{"formula": "hexagonal La2O3", "sg": "P-3m1", "case": "N on O's site next to N on O's site, charge +1, spin 1/2, on the O site with 6 La at a mean 2.73 Å and the O site with 4 La at a mean 2.39 Å, about Cs symmetry", "xc": "r2SCAN on HSE06 geometries", "remark": "this charge is never the stable one", "total spin population on the La atoms [electrons]": 0.10, "total spin population on the N atoms [electrons]": 0.84, "total spin population on the O atoms [electrons]": 0.06}
{"formula": "ZrSiO4", "sg": "I41/amd", "case": "La on Zr's site, charge 0, spin 1/2, about C1 symmetry", "xc": "DD-PBE0 on HSE06 geometries", "remark": "the defect's images may have set the spin's place", "total spin population on the La atoms [electrons]": 0.00, "total spin population on the O atoms [electrons]": 1.03, "total spin population on the Si atoms [electrons]": -0.01, "total spin population on the Zr atoms [electrons]": -0.02}